- AgHgSe$_{3}$Tl [#8]: HSE06 average volume per atom 29.4 Å³ per atom
- ordered MgTe$_{0.25}$Se$_{0.75}$ [#31]: HSE06 calculated band gap 3.49 eV
- BiCu3S4 [Pmn21]: r2SCAN total magnetic moment per atom 0.00 μB per atom
- Cu$_{2}$HPd$_{2}$ [#123]: r2SCAN compression modulus 169 GPa
- InRu$_{4}$Zr$_{3}$ [#166], (11$\bar{2}$0) face: r2SCAN (remark: on (11−20), next to Ru and Zr) r²SCAN co-adsorption energy of adjacent H$_{2}$O fragments -1.84 eV
- Ga$_{2}$S$_{2}$Te [#109]: r2SCAN calculated density 4.21 g/cm^3, signed distance to the hull of all other phases (positive above) -21 meV per atom, crystal binding energy relative to isolated atoms 3.45 eV/atom
- La3AuO [Pnma]: r2SCAN modulus of elasticity in shear 25 GPa, E-modulus 66 GPa
- B$_{6}$Nb$_{2}$V [#191]: r2SCAN total magnetic moment per atom 0.00 μB per atom
- Ti2Ge3Si [Pmma], interstitial Zn: r2SCAN binding energy of a single interstitial Zn atom -3.48 eV, single-Zn insertion potential -1.74 V, ΔV on adding one Zn atom 21.3 Å3, Zn-induced change in net cell magnetic moment (one atom added) 0.00 Bohr magnetons
- AgCdGaTe$_{3}$ [#8]: r2SCAN+rVV10 compression modulus 46 GPa
- AlV4Te8 [C2/m]: r2SCAN+rVV10 enthalpy of formation -0.52 eV/atom
- C$_{2}$HfNb$_{2}$ [#71], dilute-limit F incorporation: r2SCAN C-site substitutional solution enthalpy of F -1.90 eV, C-site substitutional solution enthalpy of F at solute saturation 3.04 eV, ΔV per F-for-C substitution 0.5 Å3